Calculated properties

otherwise clean AlSb(110), reaction AsH3(g) + CH3* → AsH2* + CH4(g) (exchange with a surface group; the molecule's H atom bonds to the surface group's C atom, and the rest of the molecule stays on the surface) at a surface Al atom, a neighbouring Sb bears H, 1.61 nm² cell
functional: transition-state theory on HSE06-D3(BJ)//r2SCAN+rVV10
remark: not checked against measurements
decadic logarithm of the rate per available site in 1/s, from the gas phase over the barrier, at 1 Torr and 400 °C: 1.7
decadic logarithm of the rate per available site in 1/s, from the gas phase over the barrier, at 1 Torr and 550 °C: 1.7
decadic logarithm of the rate per available site in 1/s, from the gas phase over the barrier, at 1 Torr and 700 °C: 1.8
log10 k_ads→TS (k in s⁻¹) at 400 °C: 4.3
log10 k_ads→TS (k in s⁻¹) at 550 °C: 5.7
log10 k_ads→TS (k in s⁻¹) at 700 °C: 6.6

single Pb atom on freestanding monolayer 1H-MoSe₂ with an O_Se substitutional defect in the upper face, at the saddle point for penetration through the sheet
functional: r2SCAN+rVV10
E_def(sheet): 6.47 eV

Sc,W:HfO₂, orthorhombic Pbcn, 6.25% Sc + 3.12% W on cation sites, stress-free, Hf₂₉Sc₂WO₆₄ SQS supercell, one configuration
functional: r²SCAN
remark: not checked against measurements
relative energy with respect to the ferroelectric Pca2_1 phase: 8.7 meV per formula unit

gaseous GaBr3(NCMe), name: (acetonitrile)tribromogallium
functional: binary-encounter-Bethe (BEB) theory on G0W0 levels//ωB97X-D3(BJ)
remark: not checked against measurements
electron-impact TICS at 70 eV: 22.2 Å²
electron-impact TICS at 100 eV: 21.1 Å²
electron-impact TICS at 200 eV: 16.4 Å²
electron-impact TICS at 500 eV: 9.60 Å²
electron-impact TICS at 1000 eV: 5.86 Å²

monoclinic hafnium dioxide, In on the Hf site paired with F on the O site (In_Hf–F_O), charge +1, spin 1/2, on the O site with 3 Hf at a mean 2.08 Å, about C1 symmetry, nucleus: O with 3 Hf at 2.04 to 2.19 Å, 2.77 Å from the atom with the most spin
functional: HSE
isotropic hyperfine interaction with the oxygen-17 nucleus: -8.30 MHz
¹⁷O dipolar hyperfine coupling T (A∥ = a_iso + 2T): -8.05 MHz
net spin within the atom's Voronoi cell: 0.045 electrons
net s-electron spin within the atom's projector augmented-wave sphere: 0.001 electrons
p-projected spin magnetization within the atom's PAW sphere: 0.041 electrons

α-gallium mononitride, S on the N site paired with Li on the Ga site (S_N–Li_Ga), charge +1, spin 1, about Cs symmetry, nucleus: Ga with 4 N at 1.94 to 1.95 Å, 3.53 Å from the atom with the most spin, mean of 2 alike
functional: r2SCAN on HSE06 geometries
net spin within the atom's Voronoi cell: -0.002 electrons

reaction Ir(EtCp)(cod)* → Ir(cod)* + (EtCp)* on Ir(100), cod: 1,5-cyclooctadiene
functional: r2SCAN+rVV10//rev-vdW-DF2
remark: the same calculation in rev-vdW-DF2 missed its lab check; DFT didn't follow the whole path
forward activation barrier from the adsorbed reactant: 0.09 eV
apparent activation barrier, referenced to the gas-phase reactant: -2.14 eV

germanium-I, substitutional S paired with substitutional P (S_Ge–P_Ge), at the measured lattice, charge +1, C3v symmetry, local vibrational mode: the 2nd highest of 2, 2-fold degenerate
functional: HSE
harmonic mode frequency ω (64-site supercell, Brillouin zone sampled at one point): 318 1/cm